DFT results

PBEsol gives AlTa2 (space group I4/mmm) a stiffness matrix element C13 of 119.0 GPa, a stiffness matrix element C33 of 269.1 GPa, a stiffness matrix element C44 of 86.85 GPa and a Poisson's ratio (Voigt–Reuss–Hill average) of 0.362.
rVV10 predicts that C22H18B2 (space group P21/c) (2 GPa) has a reciprocal of the direction-averaged inverse hole effective mass of 2.487 mₑ.
PBEsol gives BiCeTe (space group P4/nmm) a total magnetic moment per atom of 0.24 μB per atom.
PET-OMat-S (machine-learned potential) gives Mn3Au5 (space group P4/mmm) a bulk modulus of 116 GPa.
SevenNet-l3i5 (machine-learned potential) gives Ba2Mg2OSb2 (space group I4/mmm) a wavenumber of the lowest-lying optical phonon at the Brillouin zone centre (negative if imaginary) of -120.9 cm-1.
PBEsol predicts that Al2CuTi (space group P4/mmm) has a wavenumber of the lowest-lying optical phonon at the Brillouin zone centre (negative if imaginary) of 155.8 cm-1.
HSE06 gives AlB2 (space group P6/mmm) (+3.6% shear strain between [11-20] and [1-100]) a density of states within about 0.2 eV of the Fermi energy of 0.107 states/eV per atom.
PET-OMAD-S (machine-learned potential) predicts that Al4CaCuPtSr (space group P1) has a GH of 38.06 GPa, a VRH-averaged elastic modulus E of 93.00 GPa, a maximum phonon frequency at Γ (simulation cell) of 340.5 cm-1, a total-energy difference E − E(ordered Amm2) of 3.412 meV/atom, a Poisson's ratio (Voigt–Reuss–Hill average) of 0.222 and a longitudinal wave velocity of the polycrystalline aggregate of 4.591 km s⁻¹.
PBEsol predicts that Ca2CuO6Ru (space group R3) (remark: doubtful) has a total magnetic moment per atom of 0.10 μB per atom.
SOGGA11 gives MgMoZr2 (space group P4/mmm) (remark: doubtful: it relaxed to a cell whose proportions differ from the given one's by over 8%) a wavenumber of the lowest-lying optical phonon at the Brillouin zone centre (negative if imaginary) of 59.65 cm-1.
PBEsol gives Mg2Se4Si (space group P-3m1) an electron effective mass of 0.19 mₑ.
PBEsol gives Fe3MnPb4 (space group R3) a V/N of 18.8 Å^3/atom.
PBEsol gives AlIrLu (space group P-62m) (biaxially strained by -3.6% in the (0001) plane) a wavenumber of the lowest-lying optical phonon at the Brillouin zone centre (negative if imaginary) of 79.36 cm-1.
r2SCAN predicts that Co3O4Sr (space group P4/mmm) has a V/N of 13.5 Å^3/atom.
PBEsol+DMFT gives Se4Te2VW2 (space group P3m1) (in the TaW2Se4Te2 lattice) a largest paramagnetic-state d-shell local moment at long times of 0.809 μB, a largest instantaneous d-electron local moment of 2.032 μB and a m*/m_band of 1.600.
r2SCAN gives Au2MoO4 (space group Fd-3m) an electron effective mass of 1.17 mₑ.
PBEsol+D3(BJ) gives BaO3Sr3 (space group Imm2) (biaxially strained by -0.5% in the (001) plane) a reciprocal of the direction-averaged inverse hole effective mass of 0.547 mₑ.
r2SCAN+rVV10 gives MgZrIrRh (space group P-42m) a density of states within about 0.4 eV of the Fermi energy of 0.299 states/eV per atom.
PBEsol gives Mo4Ti3 (space group I4/mmm) a stiffness matrix element C33 of 270.3 GPa, a stiffness matrix element C44 of 64.64 GPa, a Poisson's ratio (Voigt–Reuss–Hill average) of 0.315, a longitudinal wave velocity of the polycrystalline aggregate of 6.015 km s⁻¹, a transverse wave speed cT in a polycrystalline solid of 3.128 km s⁻¹ and a Debye temperature (elastic) of 417.6 K.
LDA predicts that CaAuHg3 (space group I4mm) has a density of states within about 0.2 eV of the Fermi energy of 0.431 states/eV per atom.
LAK gives GaN3ScY (space group Imm2) (5 GPa) a reciprocal of the direction-averaged inverse hole effective mass of 0.513 mₑ.
PBEsol predicts that Mg6O5Se (space group C2/m) has a Debye temperature (elastic) of 638.9 K.
WC gives cobalt mononitride (space group F-43m) a density of states within about 0.2 eV of the Fermi energy of 0.724 states/eV per atom and a mean magnitude of the group velocity on the Fermi surface of 4.959 10⁵ m/s.
MACE-MPA-0 (machine-learned potential) predicts that BaCu2Si (space group R3m) has a wavenumber of the lowest-lying optical phonon at the Brillouin zone centre (negative if imaginary) of 50.97 cm-1.